DFT results

Calculations on Cs2HgCdF6 in Fm-3m, cubic (gap: HSE06, wavelength: 589, thickness: 500) with r2SCAN with independent particles and HSE06's gap yield a spread of the onset of absorption between polarisations of 0.00 eV, an absorption coefficient at 589 nm of 0.00 per μm, a limiting solar efficiency of a film 500 nm thick of 0.0 %, an electronic permittivity by independent particles of 2.61 and a Abbe number of 48.8.

With DFT (r2SCAN), we obtain for LiPr2FeO6(112) in P21/c, monoclinic a surface energy of 1.46 J/m2.